When a neutral Br_Mo center in Mo3S3Br [R-3] (cell size N_atoms = 28) is calculated with r2SCAN+SOC, the density of states within about 0.4 eV of the Fermi level is 0.417 states/eV per atom. When Sc4AuCu2Ga [R-3m] is calculated with r2SCAN+SOC, the density of states within about 0.4 eV of the Fermi level is 0.646 states/eV per atom. When Zr4GaSb [P4/mcc] is calculated with r2SCAN+SOC, the density of states within about 0.4 eV of the Fermi level is 0.635 states/eV per atom. We ran r²SCAN on a neutral Ni_In center (site 1 of 2) in NiIn2Te4 [I-4] (cell size N_atoms = 35) and found that its density of states within about 0.4 eV of the Fermi level is 0.744 states/eV per atom.